Computed values

Formula  Space group  Case  Functional  Calculated E_gap [eV]  expt.
NiK4Sb2S8  #2  on the lattice of K4NiP2S8  HISS+SOC  3.41  -
AlGa2AsSb2  #119  -1% uniaxial strain along [110]  GGA-PBEsol  0.00  -
NbO2  #8  -  HSE06+D3(BJ)  0.00  NbO2 (I41/a): band gap 0.88 eV
PdTa  #129  -  HSE12s  0.00  -
Ni2TiCoN  #123  on the lattice of CoPtNi2N  PBEsol+DMFT  0.00  -
Mo3Ta4Nb2  #164  -  TM  0.00  -
LiIrNb  #189  on the lattice of NbIrZn  SG4  0.00  -
GaCu4Lu  #65  -  vdW-DF2  0.00  -